With r2SCAN+rVV10, we obtain for a scandium-on-arsenic substitution in As<sub>2</sub>Se<sub>3</sub> (C2/m) (on the 4i site with 6 Se neighbours at a mean 2.68 Å) a d<sub>min</sub>(Sc–Se), q = 0 of 2.68 angstrom and an off-center displacement of Sc (charge state 0) of 0.13 angstrom.